| formula | symmetry | system | theory | remark | formation energy [eV/atom] |
|---|---|---|---|---|---|
| trigonal V3S2Te4 | P3m1 | ferromagnetic order | r²SCAN+rVV10 | doubtful: it includes the strain energy of another functional's geometry | -0.55 |
| cubic TiAgNiGa | F-43m | - | DFT (PBEsol) | - | -0.25 |
| rhombohedral Lu6MoO12 | - | - | hybrid DFT (HSE06) | - | -3.35 |
| cubic CaCu | Pm-3m | - | DFT (r2SCAN) | - | 0.01 |
| trigonal magnesium hexafluorogermanate | P-31c | - | PET-MAD-S 1.6 (machine-learned potential) | - | -3.14 |
| rhombohedral Mg2Zn2SSe3 | R3m | - | DFT (PBEsol) | - | -0.95 |
| NbPt8 | I4/mmm | - | OFR2 | - | -0.40 |
| rhombohedral Y2MnCo3 | R-3m | - | DFT (PBEsol) | - | -0.16 |
| tetragonal V4GaB | P4/mcc | - | DFT (PBEsol) | - | -0.34 |
| Ni3Pt5Si4 | I-42m | I-42m order with 42% unlike pairs | PET-OMat-S (machine-learned potential) | - | -0.59 |
| monoclinic Sb3AuO6 | P2/m | - | DFT (PBEsol) | - | -0.98 |
| rhombohedral Rb3KIn4Bi4H4 | R3m | - | hybrid DFT (HSE06) | - | -0.27 |